Q: What does r²SCAN shifted to the HSE06 gap+SOC give for AlBiTeO6 (P-31c)?
A: The onset of direct absorption at 1 per μm is 3.59 eV, the computed onset above band gap is 0.24 eV, the onset of direct absorption at 10 per μm is 3.99 eV, the direct absorption at 589 nm is 0.00 per μm and the efficiency of an ideal solar cell 0.5 μm thick by direct absorption is 0.8 %.